p(2×2)-O/Ir(111) (0.25 ML, fcc hollow), F atom (in C4F5; bonded to C; F-C 1.30 Å) of reacted hexafluorobutadiene (split into F (on Ir) and C4F5 (on Ir and O)), coverage 0.98 per nm² by RPBE ΔSCF on r2SCAN+rVV10 geometries (remark: not checked against measurements; other products may be lower) -> shift in fluorine 1s binding energy, referred to the vacuum level by adding the adsorbate-free surface's work function, from that of C-bonded F lying 1.31 Å from its heavy neighbor in C4F6 vapor -2.45 eV